Calculated properties

Calculations on Ni2Sn3 (P-3m1) with MACE-MPA-0 (machine-learned potential) (remark: without LO-TO splitting) yield a highest zone-center phonon of 161 cm-1.

With EAM (force field), we obtain for Au2Ag3 (R-3m) (remark: without LO-TO splitting) a highest zone-center phonon of 156 cm-1.

Calculations on YRu3AlP (P-6m2) with PET-OMat-S (machine-learned potential) (remark: without LO-TO splitting) yield a highest zone-center phonon of 438 cm-1.

Calculations on Zn4HgS4Te (Cm) with Stillinger-Weber (force field) (remark: without LO-TO splitting) yield a highest zone-center phonon of 452 cm-1.

With SevenNet-l3i5 (machine-learned potential), we obtain for Fe2Al3Ga (Fd-3m) (remark: without LO-TO splitting) a highest zone-center phonon of 327 cm-1.

Calculations on K2CaTa2O7 (I4/mmm) with GGA-PBEsol (remark: without LO-TO splitting) yield a highest zone-center phonon of 800 cm-1.

With HSEsol, we obtain for NiIr2Cu3 (Pmmm) (remark: without LO-TO splitting) a highest zone-center phonon of 248 cm-1.

With SevenNet-l3i5 (machine-learned potential), we obtain for PbNiC2O6 (R-3m) (remark: without LO-TO splitting) a highest zone-center phonon of 1356 cm-1.

Calculations on In2PSb (Pmc21) with PET-MAD-S 1.6 (machine-learned potential) (remark: without LO-TO splitting) yield a highest zone-center phonon of 309 cm-1.

With SevenNet-l3i5 (machine-learned potential), we obtain for Rb2CdGe (Cmcm) (remark: without LO-TO splitting) a highest zone-center phonon of 190 cm-1.

With LDA, we obtain for PtAuBi2 (P-3m1) (remark: without LO-TO splitting) a highest zone-center phonon of 167 cm-1.

Calculations on AgGaGeSe4 (I-4) with vdW-DF-C09 (remark: without LO-TO splitting) yield a highest zone-center phonon of 270 cm-1.

Calculations on WCoCu4 (F-43m) with MACE-MPA-0 (machine-learned potential) (remark: without LO-TO splitting) yield a highest zone-center phonon of 374 cm-1.

Calculations on V5MnFe4 (P4/mmm) with r²SCAN (remark: doubtful; without LO-TO splitting) yield a highest zone-center phonon of 296 cm-1.

With MACE-MPA-0 (machine-learned potential), we obtain for Cu2YMnSe4 (I-42m) (remark: without LO-TO splitting) a highest zone-center phonon of 224 cm-1.

Calculations on C5H4N2O2 (P21/m) (at 3 GPa) with HSE06+D3(BJ) (remark: without LO-TO splitting) yield a highest zone-center phonon of 3332 cm-1.

Calculations on NbCo2Al3 (P4/mmm) with GGA-PBEsol (remark: without LO-TO splitting) yield a highest zone-center phonon of 395 cm-1.

With SevenNet-l3i5 (machine-learned potential), we obtain for Sc2CoAlO6 (R3) (remark: without LO-TO splitting) a highest zone-center phonon of 614 cm-1.

Calculations on Ta2Ir (I4/mmm) with PET-OMat-S (machine-learned potential) (remark: without LO-TO splitting) yield a highest zone-center phonon of 148 cm-1.

Calculations on TiCoCuAl (F-43m) with GGA-PBEsol (remark: without LO-TO splitting) yield a highest zone-center phonon of 322 cm-1.

With PET-OMat-S (machine-learned potential), we obtain for MgIn3 (Pm-3m) (remark: without LO-TO splitting) a highest zone-center phonon of 151 cm-1.

Calculations on PAsTe3 (P21/m) with PET-OMat-S (machine-learned potential) (remark: without LO-TO splitting) yield a highest zone-center phonon of 269 cm-1.

Calculations on LaCdPb (P63mc) with AM05 (remark: without LO-TO splitting) yield a highest zone-center phonon of 141 cm-1.

Calculations on Co2CuAl4 (R-3m) with SevenNet-0 (machine-learned potential) (remark: without LO-TO splitting) yield a highest zone-center phonon of 296 cm-1.

Calculations on In2B2P3As (P3m1) with HSE (remark: without LO-TO splitting) yield a highest zone-center phonon of 846 cm-1.

With SevenNet-0 (machine-learned potential), we obtain for Ni12AlBi3 (P4/mmm) (remark: without LO-TO splitting) a highest zone-center phonon of 313 cm-1.

Calculations on Mo4RhPt (F-43m) with PET-OMat-S (machine-learned potential) (remark: without LO-TO splitting) yield a highest zone-center phonon of 269 cm-1.

With SevenNet-0 (machine-learned potential), we obtain for CoIrAgCu (Pmm2) (remark: without LO-TO splitting) a highest zone-center phonon of 221 cm-1.

With GGA-PBEsol, we obtain for Zr3Ta3Ir2 (Pmm2) (remark: without LO-TO splitting) a highest zone-center phonon of 287 cm-1.

Calculations on In6MoO12 (R-3) with r²SCAN+D3(BJ) (remark: without LO-TO splitting) yield a highest zone-center phonon of 789 cm-1.

With GGA-PBEsol, we obtain for W3Ru4Ti (I4/mmm) (remark: without LO-TO splitting) a highest zone-center phonon of 302 cm-1.

Calculations on SrNi2SiGe (I4mm) with HSE (remark: without LO-TO splitting) yield a highest zone-center phonon of 338 cm-1.